Simulation summary

Ba2HfTaO6 (space group P4/mmm) by DFT (r2SCAN) => minimum optical phonon frequency ω_min at the Γ point (imaginary modes negative) 91.38 cm⁻¹
AuLiF₂ (space group R-3m) by mBEEF => V/N 11.9 Å^3/atom